Within HSE, near-interfacial V_O defect with one Cl atom added, a-SiO$_2$ on a-InGaZnO$_4$, model #2 (2.3 Å deep in a-InGaZnO$_4$, measured from interface 1) (remark: one site in one model; the defect moves or rebonds away from this site; an unsure charge correction; a lower structure may be missing; not checked against measurements) is found to have a reaction energy for defect passivation using Cl$_2$ molecules as source or sink of atoms, Fermi level at the middle of the amorphous InGaZnO$_4$ band gap (exothermic negative) of 1.08 eV and a ΔE$_{pass}$ for HCl → passivated defect + 1/2 H$_2$, E$_F$ at midgap of a-InGaZnO$_4$ (negative = exothermic) of 2.06 eV.